Calculated properties

r2SCAN predicts that fcc Cu Σ11 (113)[1$\bar{1}$0] symmetric tilt grain boundary containing P solute (substituted for Cu where the boundary is most open, one solute atom per 0.85 nm² of grain boundary) (remark: this method missed its lab check) has a segregation energy ΔE$_{seg}$ from a bulk Cu substitutional site (negative if bound) of -0.06 eV.